Calculated properties

We ran vdW-DF on Sc3YIn2Ga3As9 (No. 157) and found that its density of states within about 0.4 eV of the Fermi level is 0.340 states/eV per atom.
When Sr2CaRu3O9 (No. 123) is calculated with PBEsol, the density of states within about 0.4 eV of the Fermi level is 0.568 states/eV per atom, the spin polarisation near the Fermi level is 2.96 % and the largest spin moment on one atom is 0.891 μB.
We ran PBEsol on Ca3Au8 (No. 229) (at 6 GPa) and found that its density of states within about 0.4 eV of the Fermi level is 0.410 states/eV per atom.
When CdSe (cadmium selenide) (No. 187) is calculated with LDA, the density of states within about 0.4 eV of the Fermi level is 0.342 states/eV per atom and the energy relative to the wurtzite structure is 270.1 meV/atom.